Simulation summary

| crystal | system | functional | remark | lower limit of log10 of the uptake rate on Co(0001) over that on SiO2 (150 °C) | lower limit of log10 of the uptake rate on Co(0001) over that on SiO2 (250 °C) | lower limit of log10 of the uptake rate on Co(0001) over that on SiO2 (350 °C) | upper limit of log10 of the uptake rate on Co(0001) over that on SiO2 (150 °C) | upper limit of log10 of the uptake rate on Co(0001) over that on SiO2 (250 °C) | upper limit of log10 of the uptake rate on Co(0001) over that on SiO2 (350 °C) |
|---|---|---|---|---|---|---|---|---|---|
| bare cobalt(0001) versus amorphous SiO₂, OH coverage 4.1 nm⁻² | initial uptake of HfCl4 after the inhibitor acetylacetone (enol) (100 Pa; a full layer wherever it stays), 10 Pa precursor partial pressure | transition-state theory on optB88-vdW//r2SCAN+rVV10 (no better than guessing on published processes) | r2SCAN+rVV10 missed its lab check on sticking probabilities; first steps on ideal surfaces, not a film's selectivity; one patch of a glass that a learned potential made; the limits are for a further step that takes 1 s or no time; the slab has a lower form; this approach missed its lab check on selectivity; uptake on Co(0001) is rough | -5.0 | -7.2 | -8.6 | 0.0 | 0.0 | 0.1 |